First-principles data

DFT-HSE06 gives CaPd₂Sn in P4/mmm an elastic Debye temperature of 221.3 K.

vdW-DF2 predicts that MgCd₂SeSTe in Cm has an elastic Debye temperature of 192.4 K.

DFT-PBEsol predicts that Zn6SSe5 in P3m1 has an elastic Debye temperature of 281.2 K.

HISS gives Ca₂RhCuGa in Imm2 an elastic Debye temperature of 283.1 K.

DFT-PBEsol gives ordered In₀.₅Al₀.₅P₀.₅As₀.₅ in P3m1 an elastic Debye temperature of 325.6 K.

DFT-PBEsol gives LiAgB2Te4 in I-4 an elastic Debye temperature of 227.9 K.

DFT-r2SCAN gives BeCuInSe3 in Cm an elastic Debye temperature of 282.3 K.

DFT-PBEsol gives ordered CuIn₀.₅Al₀.₅O₂ in C2/m an elastic Debye temperature of 446.4 K.

DFT-PBEsol predicts that K2MgTiTe4 in I-42m has an elastic Debye temperature of 164.5 K.

DFT-r2SCAN gives Ga₂PbTe₄ in C2/m an elastic Debye temperature of 144.4 K.

DFT-PBEsol gives CsAgLi₂Sn₂S₄ in Cm an elastic Debye temperature of 114.5 K.

PET-MAD-S 1.6 (machine-learned potential) gives Be₄Si₃CN₈ in C2 an elastic Debye temperature of 1207 K.

DFT-HSE06 predicts that ordered W₀.₅Mo₀.₅Si₀.₅Ge₁.₅ in Cm has an elastic Debye temperature of 561.0 K.

DFT-PBEsol gives YHfIr₂ in P4/mmm an elastic Debye temperature of 248.8 K.

PET-OMAD-S (machine-learned potential) predicts that CsAg₃Br₄ in Pm3̄m has an elastic Debye temperature of 126.5 K.

When Ru (P63/mmc) is measured, the Debye temperature is 580 K (A3). DFT-PBEsol gives Ru an elastic Debye temperature of 575.1 K.

PET-MAD-S 1.6 (machine-learned potential) gives Ge₇C in Amm2 an elastic Debye temperature of 361.1 K.

DFT-PBEsol gives MgZrRuRh in F4̄3m an elastic Debye temperature of 394.0 K.

DFT-PBEsol gives Na2Be2PAs in P-6m2 an elastic Debye temperature of 474.1 K.

DFT-PBEsol predicts that SrCaBiBr in R3m has an elastic Debye temperature of 151.9 K.

DFT (LDA) predicts that BeAg2GeS4 in I-42m has an elastic Debye temperature of 308.4 K.

PET-OMat-S (machine-learned potential) predicts that ordered Ga₀.₅Al₀.₅BP₂ in Pm has an elastic Debye temperature of 619.9 K.

DFT-PBEsol predicts that ordered Bi₂S₂.₅Te₀.₅ in C2/m has an elastic Debye temperature of 160.3 K and a hole mass (harmonic mean over directions) of 0.273 m_e.

PBE0 gives Cu2MgSiO4 in C2/m an elastic Debye temperature of 590.6 K.